Simulation summary

Task: estimate the r²SCAN+rVV10 result for InTeBr (#14).
Answer: hole mass in the heaviest direction 2.10 mₑ, holes' distance to the next band at their edge 0.38 eV, electrons' least distance to the next band, among the states near their edge 0.00 eV and holes' least distance to the next band, among the states near their edge 0.24 eV

Task: estimate the r²SCAN with independent particles and HSE06's gap, where absorption reaches 1 per μm result for chalcopyrite-type CuPN2 (remark: by direct transitions alone, 0.55 eV above the indirect gap).
Answer: photon energy at which absorption reaches 1 per μm 3.84 eV

Task: estimate the r²SCAN+rVV10 result for PtPoI (P42/mmc).
Answer: width of the hyperbolic range of photon energy 1.48 eV, chroma C* 11, lightness L* 75, redness a* 4, yellowness b* 10 and least plasma energy over polarisations 1.47 eV

Q: What does G0W0 from r²SCAN give for BaSb2O6 (#162)?
A: The least direct gap by G0W0 from r2SCAN is 5.78 eV and the excess of the least direct gap over the band gap by G0W0 from r2SCAN is 0.13 eV.

Q: What does r²SCAN+D4 give for NH4ICl2 (#113)?
A: The formation energy is -0.6 eV/atom.

Task: estimate the r2SCAN result for NaZrReH6 (#186).
Answer: formation energy -0.3 eV/atom

Q: What does r²SCAN, of the electrons alone, at long wavelengths give for K2NbO3(OH) (#8)?
A: The refractive index is 1.906 and the birefringence is 0.222.

Task: estimate the r2SCAN result for Hf2PdH2 (#139).
Answer: density 12.40 g/cm³, energy above competing phases 51 meV/atom, cohesive energy 4.85 eV/atom and states at Fermi level 0.71 per eV per atom

Q: What does r²SCANh give for AsP (P3m1)?
A: The formation energy is 0.1 eV/atom.

Task: estimate the r²SCAN+rVV10 result for ZnInAsTe (#160).
Answer: volume 28 Å³/atom

Task: estimate the r²SCAN, for the best-conducting or the mean polarisation result for Mg3Se8 (#148).
Answer: energy of the lowest plasmon for the best-conducting or the mean polarisation 1.15 eV

Task: estimate the r²SCAN+rVV10 result for InSn2I5 (I4/mcm) (remark: without LO-TO splitting).
Answer: highest zone-center phonon 137 cm-1

Task: estimate the HSE06 result for Ba3Lu2O5Te (#123).
Answer: theoretical least direct gap 3.00 eV

Task: estimate the r2SCAN result for YNiH4 (#63).
Answer: density 5.15 g/cm³, energy above competing phases -17 meV/atom, cohesive energy 3.56 eV/atom and states at Fermi level 0.14 per eV per atom

Q: What does r2SCAN give for CsKCu2O2 (Amm2)?
A: The electronic permittivity by r2SCAN is 3.81.

Task: estimate the r2SCAN result for YPt2B (#180).
Answer: resistivity at 300 K of a square wire 8 nm wide in r2SCAN 68.1 μΩ cm